orthorhombic Y7C3OI6 [Pmma] / r²SCAN+rVV10 / Y-4d N(E_F) per eV per Y atom: 0.52 / C-2p N(E_F) per eV per C atom: 0.035 / O-2p N(E_F) per eV per O atom: 0.045 / I-5p N(E_F) per eV per I atom: 0.025
tetragonal VPd12Cu3 [P4/mmm] / r2SCAN meta-GGA / V-3d N(E_F) per eV per V atom: 1.30 / Pd-4d N(E_F) per eV per Pd atom: 1.06 / Cu-3d N(E_F) per eV per Cu atom: 0.16
monoclinic La2IrCu [P21/m] / r2SCAN meta-GGA / La-5d N(E_F) per eV per La atom: 0.93 / La-4f N(E_F) per eV per La atom: 0.082 / Ir-5d N(E_F) per eV per Ir atom: 0.22 / Cu-3d N(E_F) per eV per Cu atom: 0.066
tetragonal BaCoIrGe2 [I-4m2] / r2SCAN meta-GGA / Ba-5d N(E_F) per eV per Ba atom: 0.15 / Co-3d N(E_F) per eV per Co atom: 0.45 / Ir-5d N(E_F) per eV per Ir atom: 0.18 / Ge-4s N(E_F) per eV per Ge atom: 0.032 / Ge-4p N(E_F) per eV per Ge atom: 0.18
Cu7Ag [P4/mmm] / r2SCAN meta-GGA / Cu-3d N(E_F) per eV per Cu atom: 0.099 / Ag-4d N(E_F) per eV per Ag atom: 0.059
GdSnGe [Cmcm] / r2SCAN meta-GGA / Gd-5d N(E_F) per eV per Gd atom: 0.52 / Gd-4f N(E_F) per eV per Gd atom: 0.036 / Sn-5s N(E_F) per eV per Sn atom: 0.039 / Sn-5p N(E_F) per eV per Sn atom: 0.40 / Ge-4s N(E_F) per eV per Ge atom: 0.016 / Ge-4p N(E_F) per eV per Ge atom: 0.22
orthorhombic Sc6Ir2In [Immm] / r2SCAN meta-GGA / Sc-3d N(E_F) per eV per Sc atom: 1.10 / Ir-5d N(E_F) per eV per Ir atom: 0.22 / In-5s N(E_F) per eV per In atom: 0.023 / In-5p N(E_F) per eV per In atom: 0.29
tetragonal Ru2Zn2P [P4/mbm] / r2SCAN meta-GGA / Ru-4d N(E_F) per eV per Ru atom: 0.51 / Zn-3d N(E_F) per eV per Zn atom: 0.010 / P-3p N(E_F) per eV per P atom: 0.22